CuSeO$_{4}$ (space group Pnma) was studied in r2SCAN shifted to the HSE06 gap, where its direct absorption onset at α = 1 μm⁻¹ equals 4.00 eV, its theoretical onset–gap separation (E$_{onset}$ − E$_{gap}$) equals 0.02 eV, its direct absorption onset at α = 10 μm⁻¹ equals 4.02 eV, its α$_{direct}$ at λ = 589 nm equals 0.00 per μm and its theoretical maximum power conversion efficiency of a 0.5 μm thick solar cell from direct absorption equals 0.0 %. TiPd$_{3}$Zn$_{2}$ (space group P4/mmm) was studied in r2SCAN, where its CIE L* equals 78, its a* coordinate in CIELAB color space equals 1, its CIE 1976 b* coordinate equals 3 and its CIE 1976 a,b chroma equals 4. Pd$_{3}$Pt$_{5}$ (space group R$\bar{3}$m) was studied in r2SCAN, where its magnetic moment equals 0.07 μ_B/atom. Within r2SCAN+U, Bi$_{2}$NiO$_{6}$ (space group P4$_{2}$/mnm) is found to have an incompressibility of 154 GPa. Within r2SCAN, Y3Mg3Au2Al (space group P-62m) is found to have an incompressibility of 71 GPa. Within r2SCAN, Y$_{3}$RhIr$_{2}$In$_{3}$ (space group P$\bar{6}$2m) is found to have a reflectance trough wavelength of 570 nm and a dip reflectance of 45 %. PtCu$_{2}$Au$_{5}$ (space group Pbam) was studied in r2SCAN, where its minimum Cu–Au interatomic distance equals 2.77 Å and its minimum Pt–Cu interatomic distance equals 2.78 Å. CaMg3Al8 (space group P3m1) was studied in r2SCAN, where its incompressibility equals 66 GPa. SrLaAgS3 (space group Pnma) was studied in r2SCAN+rVV10, where its heat of formation equals -1.87 eV/atom. Ba$_{8}$IrAu$_{2}$ (space group C2/m) was studied in r2SCAN (remark: metallic, and in good metals electrons carry most of the heat), where its Pugh's ratio B/G equals 2.15, its longitudinal speed of sound equals 2.27 km s⁻¹, its sound velocity v$_{T}$ (shear mode) equals 1.21 km s⁻¹, its average elastic wave velocity v$_{m}$ equals 1.36 km s⁻¹, its θ$_{D}$ equals 110 K and its theoretical minimum κ$_{L}$ equals 0.19 W/m-K. LiBePO$_{4}$ (space group I$\bar{4}$) was studied in r2SCAN shifted to the HSE06 gap, where its ordinary index n$_{o}$ at 589 nm (E ⊥ c) equals 1.58 and its index of refraction along c at a wavelength of 589 nm equals 1.59. CuIrS$_{2}$ (space group C2/m) was studied in r2SCAN, where its minimum Cu–S interatomic distance equals 2.18 Å and its minimum Ir–S interatomic distance equals 2.35 Å. Within r2SCAN, NbMnRuGa (space group F$\bar{4}$3m) (remark: metallic, and in good metals electrons carry most of the heat) is found to have a Pugh's ratio B/G of 2.90, a longitudinal speed of sound of 5.37 km s⁻¹, a sound velocity v$_{T}$ (shear mode) of 2.61 km s⁻¹, an average elastic wave velocity v$_{m}$ of 2.94 km s⁻¹, a θ$_{D}$ of 356 K and a theoretical minimum κ$_{L}$ of 0.98 W/m-K. Within r2SCAN, Mg$_{3}$PtH$_{6}$ (space group Cmc2$_{1}$) is found to have a minimum Pt–H interatomic distance of 1.64 Å and a minimum Mg–H interatomic distance of 1.93 Å. Dy$_{3}$WO$_{6}$(BO$_{3}$) (space group P6$_{3}$) was studied in r2SCAN, where its number of electrons in occupied 5d states per Dy atom equals 1.1, its centroid of the occupied Dy 5d PDOS (E$_{VBM}$ = 0) equals -2.69 eV, its number of electrons in occupied 5d states per W atom equals 3.0, its centroid of the occupied W 5d PDOS (E$_{VBM}$ = 0) equals -4.09 eV, its number of electrons in occupied 2p states per B atom equals 1.0 and its centroid of the occupied B 2p PDOS (E$_{VBM}$ = 0) equals -4.34 eV. Within r2SCAN+rVV10, PdVTe$_{4}$ (space group Cm) is found to have a maximum integrated spin magnetization within an atomic sphere of 1.45 Bohr magnetons. Within r2SCAN, ordered Nb$_{3}$In$_{0.75}$Ga$_{0.25}$ (space group Pmmm) is found to have an unscreened Drude plasma frequency ħω_p of 3.18 eV, a lowest principal unscreened plasma frequency of 3.06 eV, an energy of the lowest plasmon mode of 18.88 eV, a plasmonic figure of merit −ε′/ε″ at 633 nm of 0.13, a total solar absorptance of an opaque surface of 37 % and a daylight transmission at 10 nm thickness of 19 %. CaCu$_{2}$In (space group Pnma) was studied in r2SCAN, where its imaginary part of the dielectric constant due to interband transitions at 0.5 eV equals 45, its imaginary part of the dielectric constant due to interband transitions at 0.75 eV equals 48, its imaginary part of the dielectric constant due to interband transitions at 1 eV equals 55, its imaginary part of the dielectric constant due to interband transitions at 1.25 eV equals 45, its imaginary part of the dielectric constant due to interband transitions at 1.5 eV equals 31 and its imaginary part of the dielectric constant due to interband transitions at 2 eV equals 17. Within r2SCAN+rVV10, Na$_{2}$CeSnSe$_{4}$ (space group P2/m) is found to have a minimum Sn–Se interatomic distance of 2.89 Å, a minimum Ce–Se interatomic distance of 2.93 Å and a minimum Na–Se interatomic distance of 3.00 Å. Within r2SCAN, Pd$_{5}$Zn$_{4}$In (space group P4/mmm) is found to have an average Bader volume per Pd atom of 17.0 Å3, an average Bader volume per Zn atom of 11.2 Å3 and an average Bader volume per In atom of 16.1 Å3. Na$_{5}$PuO$_{6}$ (space group C2/m) was studied in r2SCAN+U, where its heat of formation equals -2.15 eV/atom. LaSnSi (space group Cmcm) was studied in r2SCAN, where its mean net atomic charge of La from Bader analysis equals 1.43 e, its mean net atomic charge of Sn from Bader analysis equals -0.49 e and its mean net atomic charge of Si from Bader analysis equals -0.95 e. Within r2SCAN + SOC, CsVO$_{2}$(SeO$_{3}$) (space group P2$_{1}$) is found to have a SOC-corrected r2SCAN band gap of 3.36 eV. Y$_{3}$MnNi$_{8}$ (space group R3m) was studied in r2SCAN, where its ω$_{p}$ equals 2.76 eV, its root mean square (RMS) electron velocity on the Fermi surface equals 2.74 ×10⁵ m/s, its electrical resistivity times electron MFP equals 19.1 ×10⁻¹⁶ Ω m², its smallest principal plasma frequency equals 2.72 eV, its plasma frequency along the direction where it is highest equals 2.78 eV and its best-axis ρλ equals 18.8 ×10⁻¹⁶ Ω m².